Crystal; Theory; Remark; E_ad from the free atom, after surface incorporation or rearrangement [eV]
single molybdenum adatom on copper (110) subjected to 3% in-plane biaxial compression; r²SCAN+rVV10; "this method missed its lab check on metal adatoms; one such structure, met by chance"; -3.301
Ir/Ir(111), single adatom at an A-type step with alternating Ir and Mg edge atoms; r²SCAN+rVV10; "this method missed its lab check on metal adatoms; the added element's arrangement is assumed; one such structure, met by chance"; -8.185